| Formula | Symmetry | Method | Bulk modulus [GPa] |
|---|---|---|---|
| Zr8AlIn | P4/m | DFT-PBEsol | 100 |